- monoclinic C13H15F3N2OS (space group P21): r2SCAN + spin-orbit coupling magnitude of the valence-band spin splitting 0.00 meV, conduction band spin-splitting energy 0.00 meV